We ran ωB97M-V//ωB97X-D3(BJ) on the process RhClBr(g) + e⁻ → RhBr(g) + Cl⁺(g) + 2e⁻ (remark: not checked against measurements) and found that its thermodynamic threshold energy at 0 K is 15.96 eV. We ran r2SCAN-D4//ωB97X-D3(BJ) on the gas-phase dissociative ionization e⁻ + InH2(OiPr) → InH(OiPr)⁺ + H + 2 e⁻ (remark: not checked against measurements) and found that its thermodynamic threshold energy at 0 K is 9.56 eV. When the gas-phase dissociative ionization e⁻ + Rh(acac)(C2H4)2 → Rh(acac)(C2H4) + C2H4⁺ + 2 e⁻ (acac: acetylacetonato) is calculated with B2GP-PLYP-D3(BJ)//ωB97X-D3(BJ) (remark: not checked against measurements), the thermodynamic threshold energy at 0 K is 12.25 eV. We ran r2SCAN-D4//ωB97X-D3(BJ) on the gas-phase dissociative electron attachment e⁻ + iPrCpH → C7H9⁻ (SMILES C[CH]C1=CC=CC1) + CH3 (parent molecule: 1-isopropylcyclopentadiene) (remark: not checked against measurements) and found that its thermodynamic threshold energy at 0 K is 2.02 eV.